At the BLYP level, Cu6In2SnSb [P-6m2] shows a density of electronic states g(E) within roughly 0.2 eV on either side of the Fermi level of 0.326 states/eV per atom.